Simulation summary

Calculations on an adsorbed platinum cluster of 4 atoms on clean RuO2(110) (lowest in energy among the heaped or upright isomers) with GGA-PBEsol (remark: the slab's magnetism may be an artefact) yield a minimum Pt-Pt interatomic distance in the cluster of 2.46 Å, a d_min(O_surf) of 1.98 Å, an overall charge state of the cluster from Bader charge analysis of 0.76 e, a Σm_Hirshfeld over the cluster atoms (spin only) of 0.8 Bohr magnetons and an adhesion energy relative to the free cluster frozen in its supported geometry (positive = bound) of 7.39 eV.
With r2SCAN+rVV10, we obtain for a 2-atom Pt nanocluster on W(110) with O occupying threefold hollows in a (2×1) superstructure at 50% of a monolayer (lowest in energy among the heaped or upright isomers) a minimum Pt-Pt interatomic distance in the cluster of 2.38 Å, a d_min(W_surf) of 2.51 Å, an overall charge state of the cluster from Bader charge analysis of -0.69 e, a Σm_Hirshfeld over the cluster atoms (spin only) of 0.7 Bohr magnetons and an adhesion energy relative to the free cluster frozen in its supported geometry (positive = bound) of 4.90 eV.
With r2SCAN+rVV10, we obtain for Pt_5 cluster supported on a MoTe2 monolayer (lowest in energy among the heaped or upright isomers) a minimum Pt-Pt interatomic distance in the cluster of 2.55 Å, a d_min(Te_surf) of 2.52 Å, an overall charge state of the cluster from Bader charge analysis of -1.59 e, a Σm_Hirshfeld over the cluster atoms (spin only) of 0.0 Bohr magnetons and an adhesion energy relative to the free cluster frozen in its supported geometry (positive = bound) of 8.23 eV.
With r2SCAN+rVV10, we obtain for Pt_3 adsorbed on C54-phase TiSi2(001), clean surface (best structure found, including reacted configurations) (remark: may include a change of the surface itself; it reacts with the surface, and a lower structure may well be missing; the thin slab distorts; the surface is metastable, as it has a lower form) a minimum Pt-Pt interatomic distance in the cluster of 3.11 Å, a d_min(Si_surf) of 2.24 Å, an overall charge state of the cluster from Bader charge analysis of -4.56 e, a Σm_Hirshfeld over the cluster atoms (spin only) of 0.0 Bohr magnetons and an adhesion energy relative to the free cluster frozen in its supported geometry (positive = bound) of 19.32 eV.